Calculations on Ga2Al3NP4 (Cm) with PBEsol yield a heat of formation of -0.54 eV/atom. With HSE06@PBE, we obtain for PbSn2O3 (P2_1/m) a calculated Eg (direct) of 2.150 eV.